First-principles data

crystal	symmetry	system	method	theoretical energy gap [eV]
trigonal GaAl₂Sb₃	P3m1, No. 156	-	DFT (PBE)	0.37
monoclinic Y₃AlO₆	Cm, No. 8	+1.2% biaxial strain in the (001) plane	DFT (PBE)	3.80